PBEsol gives a neutral Al vacancy (site 1 of 2) in Ba2Al3 [P-1] (30-atom cell) a density of states within about 0.4 eV of the Fermi energy of 0.631 states/eV per atom.
PBEsol predicts that Cr2WMoN4 [P3m1] has a density of states within about 0.4 eV of the Fermi energy of 0.598 states/eV per atom.
PBEsol predicts that the neutral Co vacancy in Y2RhCoC [P4/mmm] (30-atom cell) has a density of states within about 0.4 eV of the Fermi energy of 0.655 states/eV per atom.
r2SCAN predicts that TiV2Mn [Immm] has a density of states within about 0.4 eV of the Fermi energy of 0.977 states/eV per atom, a Voigt–Reuss–Hill shear modulus of 46.87 GPa, an isotropic Young's modulus in the Voigt–Reuss–Hill (VRH) scheme of 130.0 GPa, a polycrystalline Poisson's ratio ν (Hill average) of 0.387, a speed of sound (longitudinal, polycrystalline) of 6.273 km s⁻¹ and a transverse wave speed cT in a polycrystalline solid of 2.696 km s⁻¹.
HSE12 gives a neutral O interstitial in LaIrZn11 [P-1] (26-atom cell) a density of states within about 0.4 eV of the Fermi energy of 0.264 states/eV per atom.
MS-B86bl predicts that the neutral Ni vacancy (5-fold site) in Ni5Ge3 [P6_3/mcm] (32-atom cell) has a density of states within about 0.4 eV of the Fermi energy of 0.411 states/eV per atom.
r2SCAN predicts that the neutral Pt vacancy (13-fold site) in SrCaPt8B2 [P-31m] (36-atom cell) has a density of states within about 0.4 eV of the Fermi energy of 0.439 states/eV per atom.
BLYP gives Ca substituting for Hf (4-fold site) in Hf3Ge2 [P4/mbm] (1 in 18) a density of states within about 0.4 eV of the Fermi energy of 0.647 states/eV per atom.
r2SCAN predicts that Mn5B3 [Fmmm] has a density of states within about 0.4 eV of the Fermi energy of 0.466 states/eV per atom, a spin polarization P close to the Fermi level of 49.35 % and a maximum local spin moment of 2.020 Bohr magnetons.
r2SCAN+SOC predicts that a neutral Sn-on-Ti antisite defect in ScTiSnN [P-3m1] (32-atom cell) has a density of states within about 0.4 eV of the Fermi energy of 0.441 states/eV per atom.
HSE06 predicts that a Sn substitutional on S in Cu3AsS4 [P-43m] (1 in 16) has a density of states within about 0.4 eV of the Fermi energy of 0.117 states/eV per atom.
r2SCAN+D3(BJ) gives a neutral Hf vacancy (next to 6 Te) in Hf2TaSe3Te3 [P3m1] (36-atom cell) a density of states within about 0.4 eV of the Fermi energy of 0.432 states/eV per atom.
r2SCAN gives CuNi2GeO6 [R3] a density of states within about 0.4 eV of the Fermi energy of 0.307 states/eV per atom, a spin polarization P close to the Fermi level of -96.10 % and a maximum local spin moment of 1.614 Bohr magnetons.
r2SCAN predicts that the neutral Cu vacancy (next to 4 As, 2 Cu and 8 Pd) in Pd4Cu3As [I4/mmm] (32-atom cell) has a density of states within about 0.4 eV of the Fermi energy of 0.389 states/eV per atom.
optB88-vdW gives a Cl substitutional on S (site 3 of 4) in TaReS4 [P-1] (1 in 24) a density of states within about 0.4 eV of the Fermi energy of 0.272 states/eV per atom.
PBEsol gives In5GaN4As2 [P1] a density of states within about 0.4 eV of the Fermi energy of 0.079 states/eV per atom.